Calculations on monoclinic TlTb4Te3 (space group No. 13) (U: 5, valence: 3) with r2SCAN+U, with Tb³⁺ and U = 5 eV yield a highest filled 4f level in r2SCAN+U of -4.8 eV and a bottom of the unoccupied 4f states (r2SCAN+U) of 1.3 eV.
With r2SCAN+U, with Gd³⁺ and U = 5 eV, we obtain for GdBiO3 (space group Pnma) (U: 5, valence: 3) a highest filled 4f level in r2SCAN+U of -5.6 eV and a bottom of the unoccupied 4f states (r2SCAN+U) of 6.3 eV.
Calculations on hexagonal Pm2RuGa3 (space group No. 194) (U: 5, valence: 3) with r2SCAN+U, with Pm³⁺ and U = 5 eV yield a highest filled 4f level in r2SCAN+U of -6.3 eV and a bottom of the unoccupied 4f states (r2SCAN+U) of 1.5 eV.